Simulation summary

Within AM05, the (100) face of MgMnPd₆ in I4mm (3.9 Å film) is found to have a magnetization M of 0.60 Bohr magnetons per atom.
InGaCuO₄ in Cm was studied in SCAN, where its magnetization M equals 0.14 Bohr magnetons per atom.
Within r2SCAN meta-GGA, the (010) surface of Fe3Si4 in C2/m (5.4 Å film) (remark: doubtful) is found to have a magnetization M of 0.80 Bohr magnetons per atom.
Tl₄Cr₂F₂I₅Cl in C2/m was studied in DFT (PBEsol), where its magnetization M equals 0.57 Bohr magnetons per atom.
Within r2SCAN+rVV10, the (110) surface of Nb5WMn4 in P4/mmm (8.7 Å film) is found to have a magnetization M of 0.57 Bohr magnetons per atom.
The (100) face of Rb₂NiBr₅ in I4mm (14.9 Å film) was studied in r2SCAN meta-GGA, where its magnetization M equals 0.12 Bohr magnetons per atom.
Ca₄MnHgO₆ in C2/m was studied in r2SCAN meta-GGA, where its magnetization M equals 0.42 Bohr magnetons per atom.
Co₂Pd₃Mn₄ in C2/m was studied in r2SCAN meta-GGA, where its magnetization M equals 2.14 Bohr magnetons per atom.
Co₄Cu in R3̄m was studied in r2SCAN meta-GGA, where its magnetization M equals 1.41 Bohr magnetons per atom.
The (110) face of Co₃Zn in P4/mmm (3.6 Å film) was studied in r2SCAN meta-GGA, where its magnetization M equals 1.42 Bohr magnetons per atom.
BaAg2VSe2S2 in C2 was studied in HSE06 hybrid DFT, where its magnetization M equals 0.13 Bohr magnetons per atom.
The (110) face of zircon-type NdCrO₄ (5.1 Å film) was studied in DFT (PBEsol), where its magnetization M equals 0.67 Bohr magnetons per atom.
The (112̄0) face of Na₂TaVSe₄ in P6̄m2 (3.5 Å film) was studied in r2SCAN meta-GGA, where its magnetization M equals 0.25 Bohr magnetons per atom.
Within HSE06 hybrid DFT, the (010) face of Ti₃VO₈ in Immm (9.7 Å film) is found to have a magnetization M of 0.08 Bohr magnetons per atom.
The (112̄0) face of CoCuAl₅ in R3m (7.0 Å film) was studied in vdW-DF-C09, where its magnetization M equals 0.15 Bohr magnetons per atom.
The (100) face of GdPt₂Ge₂ in P4/nmm (8.5 Å film) was studied in r2SCAN meta-GGA, where its magnetization M equals 1.41 Bohr magnetons per atom.
Within HISS, a (112̄0)-oriented film of Gd₂O₃ (about 7 Å thick, with Ga for the outermost Gd) is found to have a magnetization M of 1.40 Bohr magnetons per atom.
The (100) face of CoCu₈ in I4/mmm (11.3 Å film) was studied in HSE06 hybrid DFT, where its magnetization M equals 0.20 Bohr magnetons per atom.
Within LDA+SOC, CoCuCrS4 in P222 is found to have a magnetization M of 0.25 Bohr magnetons per atom.
The (100) face of CaCoMnGe₂ in I4̄m2 (7.9 Å film) was studied in DFT (PBEsol), where its magnetization M equals 0.60 Bohr magnetons per atom.
CoNi₃ in R3̄m was studied in r2SCAN meta-GGA, where its magnetization M equals 1.03 Bohr magnetons per atom. Experimentally, Co0.25Ni0.75 (alloy, fcc, Fm-3m) has a saturation moment per atom of 0.876 μB (298 K).
Within MGGAC, the (0001) face of CrRu₃ in P6₃/mmc (6.3 Å film) (remark: doubtful) is found to have a magnetization M of 0.29 Bohr magnetons per atom.
Within r2SCAN+rVV10, Pt₅Ni₄Cu in P4/mmm is found to have a magnetization M of 0.55 Bohr magnetons per atom.
IrNi3 in P4/mmm was studied in HSE06 hybrid DFT (remark: doubtful: the cells may be in different spin or electronic states, so their differences needn't come from the stated change), where its magnetization M equals 0.83 Bohr magnetons per atom.
The (001) surface of MnFeB3 in Cmcm (8.8 Å film) was studied in HSE06 hybrid DFT, where its magnetization M equals 0.99 Bohr magnetons per atom.
Within DFT (PBEsol), the (100) face of Co₂Pt in C2/m (7.7 Å film) is found to have a magnetization M of 1.39 Bohr magnetons per atom.
The (0001) face of ScFe₆Ge₄ in R3̄m (6.5 Å film) was studied in DFT (PBEsol) (remark: not the ground state), where its magnetization M equals 1.08 Bohr magnetons per atom.
Within DFT (PBEsol), FeIn2Se4 in I-42m is found to have a magnetization M of 0.57 Bohr magnetons per atom.
Within HSE06 hybrid DFT, the (010) face of Fe₅Ga in C2/m (8.0 Å film) is found to have a magnetization M of 2.39 Bohr magnetons per atom.
Within HSE06 hybrid DFT, the (100) face of PdNi₄ in I4/mmm (8.9 Å film) (remark: doubtful: the cells may be in different spin or electronic states, so their differences needn't come from the stated change) is found to have a magnetization M of 0.84 Bohr magnetons per atom.
A (100)-oriented film of MoCo₂Pt (about 7 Å thick) was studied in DFT-LDA, where its magnetization M equals 0.33 Bohr magnetons per atom.
Within DFT (PBEsol), ScInMnMoO₆ in R3 is found to have a magnetization M of 0.70 Bohr magnetons per atom.